Simulation summary

Calculations on 10H-CSi (space group P3m1) with GFN1-xTB (tight binding) yield an electron effective mass of 0.60 m_e. Experimentally, CSi (α, wurtzite, P63mc) has an electron mass of 0.6 m_e. With PBEsol, we obtain for SnSiO4 (space group P2) (-1.5% uniaxial strain along [010]) an electron effective mass of 0.46 m_e. With PBE, we obtain for orthorhombic Hf₃Se₈Ti (space group Pmm2) (remark: doubtful: the gap is so narrow that the bands may be inverted) an electron effective mass of 3.13 m_e. With vdW-DF-cx, we obtain for orthorhombic Al₂Ga₂InP₅ (space group Imm2) (-1.2% biaxial strain in the (010) plane) an electron effective mass of 0.29 m_e. Calculations on cubic I₆PtRbTl (space group F4̄3m) with PW91 yield an electron effective mass of 0.33 m_e. With r²SCAN, we obtain for rhombohedral Cd₃Mg₂Te₅ (space group R3m) (+1% uniaxial strain along [0001]) an electron effective mass of 0.13 m_e. Calculations on Cs2PbGeI6 (space group Fm-3m) (+1% biaxial strain in the (001) plane) with vdW-DF-cx yield an electron effective mass of 0.12 m_e. With PBEsol, we obtain for orthorhombic GeO₈Si₂Sn (space group Immm) (-2% uniaxial strain along [100]) an electron effective mass of 0.32 m_e. Calculations on hexagonal AlLa₂O₆Y (space group P6̄m2) with AM05 (remark: doubtful) yield an electron effective mass of 0.45 m_e. Calculations on trigonal Hf₂SSe₃ (space group P3m1) with PBE+D3(BJ) (remark: doubtful: the gap is so narrow that the bands may be inverted) yield an electron effective mass of 0.44 m_e. Calculations on tetragonal HLiO (space group P4/nmm) (+2% biaxial strain in the (001) plane) with r²SCAN yield an electron effective mass of 0.65 m_e. With rSCAN, we obtain for trigonal AsGa₃P₂ (space group P3m1) (remark: doubtful) an electron effective mass of 0.20 m_e. With SCAN, we obtain for hexagonal C₂SiTi (space group P6₃mc) (-0.8% biaxial strain in the (11-20) plane) an electron effective mass of 0.67 m_e. Calculations on rhombohedral HgK₄P₂ (space group R3̄m) with r²SCAN yield an electron effective mass of 0.31 m_e. Calculations on hexagonal HgS₃Zn₂ (space group P6₃mc) with PBE yield an electron effective mass of 0.10 m_e. With PBEsol, we obtain for tetragonal AlGaN₃Sc (space group I4mm) (remark: doubtful) an electron effective mass of 0.24 m_e. Calculations on Pb4Mg4S7Se (space group Cm) (-0.5% biaxial strain in the (100) plane) with WC yield an electron effective mass of 0.68 m_e. With revPBE, we obtain for monoclinic HfO₆Zr₂ (space group C2) an electron effective mass of 0.61 m_e. With vdW-DF2, we obtain for rhombohedral Cd₅S₃Se₂ (space group R3m) an electron effective mass of 0.05 m_e. With PBE, we obtain for orthorhombic B₃Ga₂P₅ (space group Imm2) (-1.2% uniaxial strain along [001]) an electron effective mass of 0.36 m_e. With LDA, we obtain for CaPbTe2 (space group P4/mmm) an electron effective mass of 0.12 m_e. Calculations on ScAlO3 (space group R3c) with LDA (remark: doubtful) yield an electron effective mass of 2.80 m_e. With PBEsol, we obtain for monoclinic O₉Pb₃Ti₂Zr (space group Pm) (remark: doubtful) an electron effective mass of 0.99 m_e. Calculations on rhombohedral Ge₉Si (space group R3m) (-1.5% biaxial strain in the (0001) plane, other dimensions held) with PBEsol (remark: doubtful: the gap is so narrow that the bands may be inverted) yield an electron effective mass of 0.12 m_e.